First-principles data

## Bi2Sb4Te9 (space group C2/m), sheet, 2 layers
PBE+D3(BJ) results
EA: 4.31 eV

## Co4GeSi3 (space group R3), neutral Co vacancy (next to 6 Co, 1 Ge and 6 Si), 32-atom cell
PBEsol results
mean radial shift ⟨Δr⟩ of the defect's first neighbours (negative if inward): -0.031 angstrom
largest displacement of a host atom: 0.115 angstrom

## NaCl-type zirconium monophosphide, neutral Zr monovacancy, 32-atom supercell, P-rich conditions
MACE-MPA-0 (machine-learned potential) results
formation energy E_f: -0.18 eV

## aluminum tantalate (space group C2/m, monoclinic), (110) surface, slab thickness = 3.6 Å
LAK results
EA: 2.95 eV

## Hf₄S₄Te₃Se, free-standing 2D crystal
PBE results
remark: doubtful: it includes the strain energy of another functional's geometry
mixing energy relative to isostructural HfSSe and HfSTe sheets: 1.068 meV per atom

## Ge₂Si₃ (space group C2/m, monoclinic), neutral Ge monovacancy (next to 4 Ge), 30-atom supercell, Si-rich conditions
PBEsol results
remark: doubtful
formation energy E_f: 2.12 eV

## alpha-gallium oxide (space group R3̄c, rhombohedral), (0001) surface, slab thickness = 4.5 Å
optB86b-vdW results
EA: 4.02 eV
measured: Ga2O3 (β): electron affinity 4 eV (bulk)

## Re₂B (space group I4/mcm, tetragonal), Cr on the Re site, 1-in-16 replacement
LDA results
substitution energy: -0.65 eV

## AlN (space group F-43m), (110) surface, 10.9 Å film
MACE-MPA-0 (machine-learned potential) results
surface energy γ: 2.18 J m⁻²

## gallium nitride, free-standing 2D crystal
PET-OMat-S (machine-learned potential) results
maximum zone-centre vibrational frequency of the computational cell: 795.9 cm⁻¹

## Ti2Zr3Al (space group R32), neutral Ti vacancy, 24-atom cell
PBEsol results
D(E) averaged from about 0.4 eV below to about 0.4 eV above EF: 1.291 states/eV per atom

## HfTi₃ (space group Imm2, orthorhombic), (100) surface, slab thickness = 9.0 Å
PET-MAD-S 1.6 (machine-learned potential) results
surface energy γ: 2.06 J m⁻²